[r2SCAN on r2SCAN+rVV10 geometries] pristine Cu(100), surface Cu atom (bonded to 8 Cu, and to F of the adsorbate; 0.1 Å above the adsorbate-free surface's top heavy atom; one of 6 alike) beside reacted SF6 (split into F3S (with no bond to the surface) and 3 × F (on Cu)), coverage = 0.99/nm2 (remark: other products may be lower): ground-state partial charge on Cu from Bader analysis = 0.22 e, Bader charge on core-ionised Cu, counting the hole's positive charge = 0.71 e, peak-to-peak variation of the initial-state copper 2p3/2 shift among like atoms = 0.06 eV